[r2SCAN+rVV10] cubic indium phosphide (F-43m), Zr_In center: closest zirconium–phosphorus distance, charge state +1 = 2.55 angstrom, off-centre displacement of the Zr atom at charge +1 = 0.10 angstrom, closest zirconium–phosphorus distance, charge state 0 = 2.53 angstrom, off-centre displacement of the Zr atom at charge 0 = 0.07 angstrom
[HSE06] zincblende gallium phosphide, Zr_Ga center: closest zirconium–phosphorus distance, charge state +1 = 2.49 angstrom, off-centre displacement of the Zr atom at charge +1 = 0.16 angstrom, closest zirconium–phosphorus distance, charge state 0 = 2.49 angstrom, off-centre displacement of the Zr atom at charge 0 = 0.12 angstrom, closest zirconium–phosphorus distance, charge state -1 = 2.48 angstrom, off-centre displacement of the Zr atom at charge -1 = 0.01 angstrom